Calculated properties

According to r²SCAN, Hf5ZrC3O2 (P1) has a mean interatomic distance between hafnium and its 5 nearest neighbouring atoms of 2.283 Å.
At the r²SCAN level, triclinic Hf5ZrB3N2 (P1, No. 1) shows a mean interatomic distance between hafnium and its 5 nearest neighbouring atoms of 2.335 Å.